At the r2SCAN ΔSCF on r2SCAN+rVV10 geometries level, a C atom (bonded to 2 H, and to O and 2 Hf of the surface) of intact adsorbed CH2 on amorphous HfO2 with 6.7 OH per nm² (coverage 0.84 per nm²) (remark: not checked against measurements; one small patch, and a learned potential made the glass; at best metastable, as a reacted form is lower; a bond of the surface opens) shows a shift in C 1s core ionisation energy relative to carbon attached to 4 H in CH$_4$ gas of -1.94 eV, a C 1s XPS shift due to initial-state effects, relative to C with 4 bonded H neighbors in CH$_4$ vapor of 0.81 eV and a final-state effect on the C 1s core-electron binding energy shift from C bonded to 4 H in gaseous CH$_4$ of -2.75 eV.
At the HSE06 ΔSCF on r2SCAN+rVV10 geometries level, a C atom (in C2H6NSi; bonded to 3 H and N) of the adsorbed product of the step O-SiH(NMe2)2* → O-SiH(NMeCH2)* + HNMe2 (earlier: SiH(NMe2)3 binds at O-H and loses NMe2 as HNMe2) on amorphous SiO$_2$ with a surface OH density of 4.1 nm⁻² (surface coverage 0.69 nm⁻²) (remark: not checked against measurements; one small patch, and a learned potential made the glass; the surface is metastable, as it has a lower form; the product may have lower forms) shows a shift in carbon 1s binding energy from that of carbon bonded to 3 H and N in tris(dimethylamino)silane vapour of 0.26 eV.